CaSiB (P-6m2), species: O2 by r2SCAN meta-GGA -> energy given off on taking up O2 10.59 eV per molecule, mass that the first step takes up as O2 3.0 %
Li5Mg3Pd5Ge5 (R3m), species: O2 by r2SCAN meta-GGA -> energy given off on taking up O2 10.92 eV per molecule, mass that the first step takes up as O2 1.4 %
Cu4Na3S4 (No. 10), species: O2 by r2SCAN+rVV10 -> energy given off on taking up O2 4.86 eV per molecule, mass that the first step takes up as O2 11.3 %
BaCd5Zn2 (Immm), species: O2 by r2SCAN meta-GGA -> energy given off on taking up O2 8.97 eV per molecule, mass that the first step takes up as O2 0.8 %